According to r²SCAN, Mn3Rh2Se8 [C2/m] has a shear modulus of 24.5 GPa, a Young's modulus of 62.2 GPa, a Poisson ratio of 0.27, a density of 5.89 g/cm³, a hydrostatic bulk modulus of 39.8 GPa and a universal anisotropy index of 1.6.
According to r²SCAN, Ba2 Mg1 Zn5 [P1, No. 1] has a shear modulus of 13.2 GPa, a Young's modulus of 35.0 GPa, a Poisson ratio of 0.32, a density of 5.18 g/cm³, a hydrostatic bulk modulus of 31.7 GPa and a universal anisotropy index of 2.0.
According to r²SCAN, Ag1 Nb1 Zr2 [P4/mmm, No. 123] has a shear modulus of 32.4 GPa, a Young's modulus of 88.6 GPa, a Poisson ratio of 0.37, a density of 7.85 g/cm³, a hydrostatic bulk modulus of 111 GPa and a universal anisotropy index of 2.0.
According to r²SCAN, Y2ScMgN [P4/mmm] has a shear modulus of 58.6 GPa, a Young's modulus of 142 GPa, a Poisson ratio of 0.21, a density of 4.02 g/cm³, a hydrostatic bulk modulus of 80.7 GPa and a universal anisotropy index of 0.27.
According to r²SCAN, Cu3 Sc1 Zr2 [P4/mmm, No. 123] has a shear modulus of 40.5 GPa, a Young's modulus of 109 GPa, a Poisson ratio of 0.34, a density of 6.72 g/cm³, a hydrostatic bulk modulus of 113 GPa and a universal anisotropy index of 0.25.
According to r²SCAN, Ag2 Cd1 Ga2 S8 Zn3 [P1, No. 1] has a shear modulus of 25.4 GPa, a Young's modulus of 68.0 GPa, a Poisson ratio of 0.34, a density of 4.50 g/cm³, a hydrostatic bulk modulus of 70.3 GPa and a universal anisotropy index of 0.22.
According to r²SCAN+U, Mn1 O6 Sn1 Ti1 [P42nm, No. 102] has a shear modulus of 113 GPa, a Young's modulus of 291 GPa, a Poisson ratio of 0.29, a density of 5.53 g/cm³, a hydrostatic bulk modulus of 224 GPa and a universal anisotropy index of 1.6.
According to r²SCAN, Ca1 Ge2 Mg4 [P42/mnm, No. 136] has a shear modulus of 33.4 GPa, a Young's modulus of 82.1 GPa, a Poisson ratio of 0.23, a density of 3.04 g/cm³, a hydrostatic bulk modulus of 50.2 GPa and a universal anisotropy index of 0.10.
According to r²SCAN, Al1 B1 W1 [Cmcm, No. 63] has a shear modulus of 161 GPa, a Young's modulus of 395 GPa, a Poisson ratio of 0.23, a density of 10.6 g/cm³, a hydrostatic bulk modulus of 244 GPa and a universal anisotropy index of 0.39.
According to r²SCAN, Au4 Mg1 Sc1 Zn2 [R-3m, No. 166] has a shear modulus of 23.6 GPa, a Young's modulus of 66.4 GPa, a Poisson ratio of 0.40, a density of 12.1 g/cm³, a hydrostatic bulk modulus of 115 GPa and a universal anisotropy index of 3.4.
At the r²SCAN level, Cr1 Mo3 Zr2 [R-3m, No. 166] shows a shear modulus of 58.8 GPa, a Young's modulus of 158 GPa, a Poisson ratio of 0.35, a density of 8.16 g/cm³, a hydrostatic bulk modulus of 170 GPa and a universal anisotropy index of 0.19.
According to r²SCAN, As3 Se1 Zr2 [P4mm, No. 99] has a shear modulus of 64.2 GPa, a Young's modulus of 163 GPa, a Poisson ratio of 0.27, a density of 6.90 g/cm³, a hydrostatic bulk modulus of 116 GPa and a universal anisotropy index of 0.20.